| crystal | symmetry | method | remark | net magnetic moment [μB/atom] |
|---|---|---|---|---|
| tetragonal Ba2Mn2O5 (barium manganese oxide) | P4/mmm | HISS | not the ground state | 0.9 |
| orthorhombic Mn5Co6Si (manganese cobalt silicide) | Immm | DFT-PBEsol | - | 1.7 |